Within r2SCAN+U, CaMo2O(PO4)2 (space group Pnma) is found to have a pressure derivative of the band gap of 9.6 meV/GPa, a calculated volume deformation potential of the band gap a_V of -0.84 eV, a calculated dE_g^dir/d ln V of -0.84 eV, a log-log slope of magnetic moment versus volume of 0.05 and a bulk modulus (K) of 87.3 GPa. Within r2SCAN+rVV10, OsSe2Br12 (space group C2/m) is found to have a pressure derivative of the band gap of -28.0 meV/GPa, a calculated volume deformation potential of the band gap a_V of 0.34 eV, a calculated dE_g^dir/d ln V of 0.44 eV, a log-log slope of magnetic moment versus volume of 0.18 and a bulk modulus (K) of 12.3 GPa. Within r2SCAN meta-GGA, Cs3Ta(O2)4 (space group I-42m) is found to have an energy above hull (E_hull) of 102 meV atom⁻¹, a cohesive energy of the solid of 4.30 eV/atom, a ρ_calc of 5.13 g/cm³ and an energy of formation including the spin-orbit interaction of -1.572 eV/atom. Ba3Pd2 (space group R-3c) was studied in r2SCAN meta-GGA, where its saturation magnetization equals 0.011 T and its spin polarization P at the Fermi energy equals -37 %. Ca2Ir4ZnP3 (space group P-4m2) was studied in r2SCAN meta-GGA, where its heat of formation equals -0.85 eV/atom. Within r2SCAN meta-GGA, RaSrTa2O7 (space group Immm) is found to have a mean atoms-in-molecules (AIM) basin volume for Ra of 28.6 Å3, a mean atoms-in-molecules (AIM) basin volume for Sr of 15.4 Å3, a mean atoms-in-molecules (AIM) basin volume for Ta of 9.1 Å3 and a mean atoms-in-molecules (AIM) basin volume for O of 14.4 Å3. Cr2TiTe4 (space group C2/m) was studied in r2SCAN+rVV10, where its bulk modulus B_0 equals 58 GPa. C11H11NO2 (space group P2_1/m) was studied in HSE06 hybrid DFT, where its calculated energy gap equals 3.90 eV. Within r2SCAN+rVV10, Ba2ZrTe2S2 (space group I4/mmm) is found to have a density-of-states mass of conduction electrons of 0.98 mₑ, a conduction-band effective DOS at 300 K of 2.4e+19 per cm³, a splitting between the lowest and second-lowest conduction bands of 0.67 eV, a m_h of 0.44 mₑ, a density of states effective mass of holes of 0.44 mₑ and an effective density of states in the valence band at 300 K of 7.4e+18 per cm³. Y2FeGaC (space group P4/mmm) was studied in r2SCAN meta-GGA, where its resistivity–mean free path product along the worst axis equals 23.7 ×10⁻¹⁶ Ω m². Ni14RhCu (space group Amm2) was studied in r2SCAN meta-GGA, where its site-projected magnetic moment of Rh equals 0.68 μB and its site-projected magnetic moment of Cu equals 0.04 μB. Within r2SCAN meta-GGA, Mg4Rh3Zn (space group I4/mmm) is found to have a heat of formation of -0.45 eV/atom. Within r2SCAN meta-GGA, SrCo3Ga2 (space group P6/mmm) is found to have a resistivity–mean free path product along the worst axis of 18.1 ×10⁻¹⁶ Ω m² and a current spin polarization of 71 %. La2Ir3AuSb4 (space group P-4m2) was studied in r2SCAN meta-GGA, where its Bader partial charge averaged over La sites equals 1.62 e, its Bader partial charge averaged over Ir sites equals -1.21 e, its Bader partial charge averaged over Au sites equals -0.73 e and its Bader partial charge averaged over Sb sites equals 0.28 e. La5Sb2AsN (space group P4/mmm) was studied in r2SCAN+rVV10, where its V/N equals 29.9 Å3/atom. Ti4V3Mn5 (space group Amm2) was studied in r2SCAN meta-GGA, where its resistivity–mean free path product along the worst axis equals 28.9 ×10⁻¹⁶ Ω m² and its current spin polarization equals -27 %. CaCuGe2O6 (space group P2_1/c) was studied in r2SCAN meta-GGA, where its energy above hull (E_hull) equals 38 meV atom⁻¹, its cohesive energy of the solid equals 5.02 eV/atom and its ρ_calc equals 4.88 g/cm³. TiV3Fe4 (space group P4/mmm) was studied in r2SCAN meta-GGA, where its optical absorption per unit volume of a small spherical particle in water between 400 and 700 nm equals 11 μm²/μm³ and its optical absorption per unit volume of a small spherical particle in water between 700 and 1350 nm equals 5.8 μm²/μm³. YCo3GeB (space group P6/mmm) was studied in r2SCAN meta-GGA, where its distance between the nearest cobalt and boron atoms equals 2.02 Å, its distance between the nearest cobalt and germanium atoms equals 2.40 Å, its distance between the nearest yttrium and cobalt atoms equals 2.91 Å and its distance between the nearest yttrium and germanium atoms equals 2.97 Å. Within r2SCAN meta-GGA, YWB3 (space group P2_1/m) is found to have a V/N of 11.5 Å3/atom. Within r2SCAN meta-GGA, RbK2AsO4 (space group I-42m) is found to have an electron effective mass m* of 0.46 mₑ. Within r2SCAN meta-GGA, Nb5N6 (space group P6_3/mcm) is found to have a V_zz(N) of 0.81 ×10²¹ V/m², a nitrogen electric field gradient (EFG) asymmetry parameter of 0.64, a magnitude of the N quadrupole coupling constant of 0.400 MHz and a highest ν_NQR(N) of 0.364 MHz. Within r2SCAN meta-GGA, Y2AgNpO8 (space group C2/m) (remark: Its Ag is formally divalent, but has no moment here. Opposed spins weren't tried, and may lie lower and have a far wider gap, so this state and its values may be false) is found to have a m_h* (∥ b) of 1.6 mₑ, a hole mass along an axis tilted 20° from [10−1] of 7.2 mₑ and a hole effective mass m_h* at 21° from the (001) normal of 14 mₑ. Within r2SCAN+rVV10, Na2Pb2InBr7 (space group Imm2) is found to have a c-axis hole effective mass of 0.19 mₑ and a hole mass along the a-axis of 0.27 mₑ. Sc5Ru4Ga (space group P4/mmm) was studied in r2SCAN meta-GGA, where its average interband contribution to Im(ε) in the 800–2500 nm range equals 17. Rh7Ga (space group Fm-3m) was studied in r2SCAN meta-GGA, where its electronic DOS at the Fermi energy equals 0.91 per eV per atom. Within r2SCAN meta-GGA, Ba2Cu2Al3 (space group C2/m) is found to have an average interband contribution to Im(ε) in the 800–2500 nm range of 28. (CH3NH3)2NaRuCl6 (space group C2/m) was studied in r2SCAN+rVV10, where its m_h* (∥ b) equals 6.5 mₑ, its m_h at 6° to the (100) plane normal equals 6.9 mₑ and its hole effective mass at 6° from the c axis equals 8.0 mₑ. Sc11Ni4Ga9 (space group Cmmm) was studied in r2SCAN meta-GGA, where its mean atoms-in-molecules (AIM) basin volume for Sc equals 11.7 Å3, its mean atoms-in-molecules (AIM) basin volume for Ni equals 18.6 Å3 and its mean atoms-in-molecules (AIM) basin volume for Ga equals 23.8 Å3. Within r2SCAN meta-GGA, Sr2Au4Ga3Si (space group P-4m2) is found to have a distance between the nearest gold and gallium atoms of 2.59 Å, a distance between the nearest gold and silicon atoms of 2.59 Å and a distance between the nearest strontium and gallium atoms of 3.41 Å. MgFeAlO4 (space group P4_122) was studied in r2SCAN+U, where its electron effective mass m* equals 24.00 mₑ. Within r2SCAN meta-GGA, Sc5CrRu6 (space group Immm) is found to have a ⟨μ_spin(Cr)⟩ including induced moments of 1.37 μB.